compound, system, method, remark, result
MoF6 adsorbed on Si-terminated tetragonal MoSi2(112) precovered with 14.5 F per nm², 1.24 nm² cell, rev-vdW-DF2, the surface itself rearranges; the layer rearranges into a lower form than its reference; it may split as it lands; the layer has a lower arrangement that the search missed; may include a further rebuilding of the surface, nearest-neighbour F_ads–Si_surf distance 1.76 angstrom; maximum Mo-F bond length within the adsorbate 2.21 angstrom
atomic F adsorbed on Si-terminated MnP-type RhSi(011) (axes b < a < c) precovered with 7.6 F per nm², 1.58 nm² cell, rev-vdW-DF2, "the surface itself rearranges; the layer rearranges into a higher form than its reference, and a lower one may exist; an adsorbed state may be short-lived; the search may have missed a lower arrangement of the layer", nearest-neighbour F_ads–Si_surf distance 1.61 angstrom